First-principles data

Cs2MgSnTe4 (I-42m), (100) surface | r2SCAN+rVV10 | surface energy 0.3 J/m²
CdTe2 (Pnnm, #58), temperature: 600, bands: hse06, carriers: holes, doping: 19 | strained cells' stresses (r2SCAN+rVV10) | longitudinal modulus, as AMSET was given it 61 GPa